| Compound | Space group | Case | Functional | Remark | Result |
|---|---|---|---|---|---|
| Ti₂NbCAs₂ | P3m1, #156 | substitutional manganese impurity at the titanium site (6-fold site), substituted fraction x = 1/8 | PBEsol | - | mean density of states in a window of roughly ±0.4 eV centred on E_F 0.581 states/eV per atom |
| Sn₅Ge₃ | P4̄3m, #215 | substitutional aluminum impurity at the germanium site, substituted fraction x = 1/12 | r²SCAN | - | mean density of states in a window of roughly ±0.4 eV centred on E_F 0.101 states/eV per atom |
| Co | Fm-3m | neutral Co vacancy, 27-atom cell | PBEsol | - | mean density of states in a window of roughly ±0.4 eV centred on E_F 1.164 states/eV per atom; spin polarization near the Fermi level -61.55 %; net magnetic moment of the simulation cell (spin only) 42.07 Bohr magnetons; maximum site-projected spin moment 1.666 Bohr magnetons |
| Ta₂NbC₃ | P3̄m1, #164 | neutral vacancy on the carbon sublattice (next to 6 Ta), 24-atom supercell | optB88-vdW | - | mean density of states in a window of roughly ±0.4 eV centred on E_F 0.368 states/eV per atom |
| Sc₃NSe₃ | P6̄2m, #189 | - | PBE+D3(BJ) | - | mean density of states in a window of roughly ±0.4 eV centred on E_F 0.098 states/eV per atom |
| TaNbN₂ | Pmm2, #25 | substitutional carbon impurity at the nitrogen site (next to 4 Nb and 2 Ta), x_C = 12.5% | PBEsol | doubtful | mean density of states in a window of roughly ±0.4 eV centred on E_F 0.239 states/eV per atom |
| Li₃TlTe₃ | Pm3̄m, #221 | substitutional mercury impurity at the thallium site, substituted fraction x = 1/4 | revPBE+D3(BJ) | doubtful: the average over energy may be far from the value at the Fermi level itself, and can even change the other way | mean density of states in a window of roughly ±0.4 eV centred on E_F 0.381 states/eV per atom |
| Zr₄Co₇Si₆ | Im3̄m, #229 | neutral vacancy on the zirconium sublattice, 34-atom supercell | SCAN | - | mean density of states in a window of roughly ±0.4 eV centred on E_F 0.431 states/eV per atom |
| Ti₆Ni₇Ga₁₆ | Fm3̄m, #225 | neutral nickel self-interstitial, 29-atom supercell | PBEsol | - | mean density of states in a window of roughly ±0.4 eV centred on E_F 0.458 states/eV per atom |
| Sn₂GeC | P4̄m2, #115 | - | PBEsol | - | mean density of states in a window of roughly ±0.4 eV centred on E_F 0.206 states/eV per atom; frequency of the highest optical mode at Γ in the computed cell 473.7 cm⁻¹; mixing energy relative to SnGe and SnC in the F4̄3m structure 239.3 meV per atom |
| SrZrAs₂ | R3̄m, #166 | neutral vacancy on the zirconium sublattice, 28-atom supercell | LDA | - | mean density of states in a window of roughly ±0.4 eV centred on E_F 0.413 states/eV per atom |
| Sr₂SnSbP₂ | P4mm, #99 | - | PBE | doubtful | mean density of states in a window of roughly ±0.4 eV centred on E_F 0.272 states/eV per atom |
| TiSn₃S₄Se₄ | C2/m, #12 | neutral tin-on-selenium antisite defect, 24-atom supercell | r²SCAN | - | mean density of states in a window of roughly ±0.4 eV centred on E_F 0.271 states/eV per atom |
| Th₂SiGe | Pmc2₁, #26 | - | r²SCAN | - | mean density of states in a window of roughly ±0.4 eV centred on E_F 0.560 states/eV per atom |
| AuIn₂ | Fm3̄m, #225 | substitutional silver impurity at the gold site, substituted fraction x = 1/8 | revPBE | doubtful | mean density of states in a window of roughly ±0.4 eV centred on E_F 0.328 states/eV per atom |
| GeAlAsSe | P4/mmm, #123 | - | LDA | - | mean density of states in a window of roughly ±0.4 eV centred on E_F 0.229 states/eV per atom |